Compound & Space group & Case & Theory & Remark & Result \\
\hline
tetragonal Tl₂MnSnTe₄ & I4̄2m, tetragonal & - & r2SCAN+rVV10 & - & formation energy from the elements -0.39 eV atom⁻¹ \\
monoclinic Li₄Ba₃Sn₈ & C2/m, monoclinic & - & r²SCAN & - & magnetic moment per atom 0.00 μB per atom \\
orthorhombic Co₇Ge & Pmm2, orthorhombic & - & r²SCAN & - & largest local moment 1.95 μ_B; μ_0M_s 1.58 T; abs((N_↑ − N_↓)/(N_↑ + N_↓)) at E_F 55 %; lowest energy among non-FM spin configurations, referenced to FM 111 meV per magnetic atom \\
cubic Pt₃In₇ & Im3̄m, cubic & - & PBEsol & - & bulk modulus B 105 GPa \\
aragonite-type LaBO₃ & - & - & HSE06+D3 & - & magnetic moment per atom 0.00 μB per atom \\
orthorhombic CdAu₂GeS₄ & Pna2₁, orthorhombic & - & HSE06 & - & computed band gap E_g 2.86 eV \\
tetragonal Ba₃Nb₂S₇ & I4/mmm, tetragonal & - & r²SCAN & - & electrical resistivity due to phonon scattering at 300 K in the direction of highest conductivity (r²SCAN plus any spin-orbit coupling correction) 37.86 μΩ-cm \\
BaMg3Zn2 & P6/mmm & - & r²SCAN & - & magnetic moment per atom 0.00 μB per atom \\
orthorhombic Hg₂BeTe₃ & Cmc2₁, orthorhombic & (110)-oriented surface & r²SCAN & - & specific surface energy 0.17 J/m^2 \\
ZnSnBiSb & R3m & gap: HSE06, wavelength: 193, period: 100, width: 30, height: 150 & an index that was given by hand & with an index that was given by hand & polarization extinction ratio (PER) of the wire grid at 193 nm 20.2 dB; transmission of the wire grid at 193 nm 29 %; real part of the film's complex refractive index at 193 nm 1.64; thin-film extinction coefficient (k) at λ = 193 nm 2.04 \\
antipovite (Cu₅O₂(PO₄)₂) & - & temperature: 300 & Boltzmann equation in r2SCAN+U & - & mean relative phonon linewidth at 300 K (r2SCAN+U) 6.0 %; relative contribution of phonon coherences to the lattice thermal conductivity at 300 K (BTE, r2SCAN+U) 33.72 % \\
hexagonal YAl₃Ge₃ & P6₃mc, hexagonal & - & r²SCAN & - & volume 21.6 Å³/atom \\
MgP2 & Pna21 & - & r²SCAN & - & magnetic moment per atom 0.00 μB per atom \\
orthorhombic Y₂AuSe & Cmcm, orthorhombic & - & r²SCAN & - & mass density 7.80 g/cm³; ΔE vs. competing phases 4 meV atom⁻¹; energy of cohesion 5.05 eV atom⁻¹; total DOS at the Fermi energy 0.47 per eV per atom \\
tetragonal MgCdZn₂Te₄ & I4̄2m, tetragonal & carriers: electrons & PBEsol, with the gap widened to HSE06's & - & ion-clamped dielectric constant (E_g increased to the HSE06 value) 7.0; static dielectric constant ε_0 with a scissor correction to the HSE06 gap 9.7 \\
hexagonal Fe₃Sn & - & - & Meep, on r2SCAN & - & contrast of the reticle's dense line/space pattern 96.1 %; two-pitch best-focus delta of the mask 5.7 nm \\